Calculated properties

Co2PtNi4 (Imm2), (010) surface, 3.5 Å film
functional: AM05
remark: doubtful: it includes the strain energy of another functional's geometry
surface energy: 2.9 J/m²